Simulation summary

Ta_Ir defect 2.2 Å below the Ir(111) surface by rev-vdW-DF2 → height of Ta above the clean surface's top atoms -2.11 Å, displacement of Ta from the lattice site 0.08 Å, distance from Ta to the nearest Ir 2.66 Å, Bader charge of Ta 1.62 e, largest displacement of a host atom 0.05 Å
Ta substituting for one Ni atom at a depth of 4.2 Å in Al/Ni-terminated NiAl(110) by rev-vdW-DF2 → height of Ta above the clean surface's top atoms -4.04 Å, displacement of Ta from the lattice site 0.12 Å, distance from Ta to the nearest Al 2.61 Å, distance from Ta to the nearest Ni 2.79 Å, Bader charge of Ta -1.11 e, largest displacement of a host atom 0.26 Å
single Ta_Si defect 2.5 Å beneath the Si-terminated t-MoSi<sub>2</sub>(112) surface by rev-vdW-DF2 → height of Ta above the clean surface's top atoms -2.38 Å, displacement of Ta from the lattice site 0.13 Å, distance from Ta to the nearest Si 2.64 Å, distance from Ta to the nearest Mo 2.65 Å, Bader charge of Ta 0.87 e, largest displacement of a host atom 0.67 Å
Ta in place of one Si atom 1.9 Å below the Si-terminated NbSi2(10-12) surface by rev-vdW-DF2 → height of Ta above the clean surface's top atoms -1.91 Å, displacement of Ta from the lattice site 0.17 Å, distance from Ta to the nearest Nb 2.63 Å, distance from Ta to the nearest Si 2.65 Å, Bader charge of Ta 0.54 e, largest displacement of a host atom 0.66 Å
substitutional Ta on one Si site 1.5 Å below the Si-terminated IrSi(011) surface, b < a < c setting by rev-vdW-DF2 (remark: a whole plane shifted sideways, so it may depend on the slab's size) → height of Ta above the clean surface's top atoms -1.63 Å, displacement of Ta from the lattice site 0.49 Å, distance from Ta to the nearest Ir 2.51 Å, distance from Ta to the nearest Si 2.76 Å, Bader charge of Ta 1.50 e, largest displacement of a host atom 0.55 Å